Computed values

With hybrid DFT (HSE06), we obtain for a neutral Ir vacancy in W3Mo3RuIr (space group R3) (32-atom cell, from the pure elements) (remark: doubtful: it includes the strain energy of another functional's geometry) a formation energy of 4.12 eV. With MS-PBEl, we obtain for a neutral Ge_Sb center in Au2GeSb (space group R-3m) (28-site supercell) a density of states within about 0.4 eV of the Fermi level of 0.449 states/eV per atom. Calculations on a W_Mo center in H2MoO3Cl2 (space group Pmn21) (1-in-4 replacement) with rev-vdW-DF2 (remark: doubtful) yield a lattice constant c of 6.903 Å. Calculations on CaPb2SnTeS3 (space group Pm) with DFT (r2SCAN) yield a volume of 27.9 Å³ per atom. Measurements on HfS3 (P21/m) find an optical gap of 2.8 eV (ZrSe3 type, optical absorption). Calculations on HfS3 (space group P21/m) with mTASK yield a calculated widest gap near the Fermi level of 2.034 eV and a calculated gap between filled and empty levels of 2.034 eV. Calculations on Ru3IrCu2Al6 (space group P4mm) with DFT (PBEsol) yield a density of states within about 0.4 eV of the Fermi level of 0.427 states/eV per atom. With DFT (PBEsol), we obtain for MgCdZnSe3 (space group Imm2) a volume of 25.5 Å³ per atom. With DFT (PBEsol), we obtain for CsRbNa2Cu2P2 (space group Pm) a mean distance from Cs to its 14 nearest neighbours of 3.706 Å and a mean distance from Rb to its 14 nearest neighbours of 3.703 Å.